Calculated properties

When a Mn dopant on an Au site (Mn(Au)) in AuBiRb2 in Cmcm (substituted fraction x = 1/8) is calculated with r²SCAN+rVV10, the ΔE_sub is 1.07 eV.
When a Co dopant on a Pd site (Co(Pd)) (6-fold site) in Pd2Se3Tl in P-3m1 (substituted fraction x = 1/12) is calculated with N12, the ΔE_sub is 0.00 eV.
When S substituting for O in SrAgO2 in P4/mmm (1 in 16) is calculated with TM (remark: doubtful: it includes the strain energy of another functional's geometry), the ΔE_sub is 2.07 eV.
When a Pt dopant on a Ni site (Pt(Ni)) (12-fold site) in Ni5SiZr in P4/mmm (substituted fraction x = 1/20) is calculated with SOGGA11, the ΔE_sub is -1.04 eV.
We ran MACE-MPA-0 (machine-learned potential) on S substituting for O (6-fold site) in CsNaTiO3 in Cmcm (1 in 18) and found that its ΔE_sub is 2.88 eV.
When a Si dopant on an O site (Si(O)) (next to 4 Ca) in Ca2O7Ta2 in Fd-3m (substituted fraction x = 1/28) is calculated with r²SCAN+rVV10 (remark: doubtful: it includes the strain energy of another functional's geometry), the ΔE_sub is 10.73 eV.
We ran r²SCAN+rVV10 on a Cr dopant on an Ir site (Cr(Ir)) in CaIrO3 in P6322 (substituted fraction x = 1/6) and found that its ΔE_sub is -4.49 eV.
When a Cr dopant on a vanadium site (Cr(V)) in N2VZr in I41/amd (substituted fraction x = 1/8) is calculated with DFT-PBEsol (remark: not the ground state), the ΔE_sub is 1.13 eV.
When an In dopant on an Al site (In(Al)) (site 3 of 3) in Al3GaN6Sc2 in P4mm (substituted fraction x = 1/12) is calculated with AM05 (remark: doubtful: it includes the strain energy of another functional's geometry), the ΔE_sub is 3.39 eV.
We ran rVV10 on a Pb dopant on a Mg site (Pb(Mg)) in C2Mg in P42/mnm (substituted fraction x = 1/16) (remark: doubtful: it includes the strain energy of another functional's geometry) and found that its ΔE_sub is 3.89 eV.
When a Ge dopant on a C site (Ge(C)) in CNSiTi3 in P-3m1 (substituted fraction x = 1/8) is calculated with DFT-HSE06 (remark: doubtful: it includes the strain energy of another functional's geometry), the ΔE_sub is 4.92 eV.
We ran DFT-PBEsol on a Fe dopant on a Ni site (Fe(Ni)) in CeMgNi4 in F-43m (substituted fraction x = 1/32) and found that its ΔE_sub is 0.88 eV.
When a Se dopant on an In site (Se(In)) in wurtzite AsIn in P63mc (substituted fraction x = 1/18) is calculated with DFT-PBEsol (remark: doubtful), the ΔE_sub is 2.21 eV.
We ran DFT-PBEsol on a Li dopant on a Cu site (Li(Cu)) in Au3Cu2 in I4/mmm (substituted fraction x = 1/10) and found that its ΔE_sub is -1.03 eV.
When Ge substituting for C (next to 4 Si) in TiSi4C5 in Imm2 (1 in 25) is calculated with DFT-r2SCAN, the ΔE_sub is 3.40 eV.
We ran BEEF-vdW on a Ti dopant on a Cr site (Ti(Cr)) (8-fold site) in BCr5Si3 in P63/mcm (substituted fraction x = 1/20) (remark: doubtful: it includes the strain energy of another functional's geometry) and found that its ΔE_sub is -0.33 eV.
We ran DFT-r2SCAN on a Mg dopant on a Sn site (Mg(Sn)) in BiLa6Sn in P4/mmm (substituted fraction x = 1/4) and found that its ΔE_sub is 2.19 eV.
When Ge substituting for As (next to 2 B) in InGaBAs3 in Imm2 (1 in 15) is calculated with DFT-r2SCAN, the ΔE_sub is 0.70 eV.
We ran PET-OMat-S (machine-learned potential) on an Au dopant on a Mn site (Au(Mn)) in full-Heusler Co2MnSi (substituted fraction x = 1/8) and found that its ΔE_sub is 2.13 eV.
When Nb substituting for Ta in Ba3CaTa2O9 in P-3m1 (1 in 6) is calculated with r²SCAN+rVV10, the ΔE_sub is 0.71 eV.
When a Ge dopant on a Si site (Ge(Si)) in PdSiZr in Pnma (substituted fraction x = 1/8) is calculated with r²SCAN+SOC, the ΔE_sub is 0.27 eV.
When I substituting for Te in Sb2Se2Te in R-3m (1 in 7) is calculated with HSE06+D3(BJ) (remark: doubtful: it includes the strain energy of another functional's geometry), the ΔE_sub is 0.13 eV.
When a K dopant on a Cs site (K(Cs)) in Br5Cs2IZr in I4mm (substituted fraction x = 1/8) is calculated with MACE-MPA-0 (machine-learned potential), the ΔE_sub is 0.42 eV.
We ran r²SCAN+D3(BJ) on a Nb dopant on a Se site (Nb(Se)) (site 1 of 3) in HfSe3 in P21/m (substituted fraction x = 1/24) (remark: doubtful) and found that its ΔE_sub is -0.14 eV.